Calculated properties

HSE06 gives Al2S3 in Imm2 a calculated E_g of 3.05 eV. As measured, Al2S3 (wurtzite) has a band gap of 4.1 eV (298 K). mBEEF gives MnMoV2 in F-43m, #216 an atomic volume of 12.8 A^3/atom.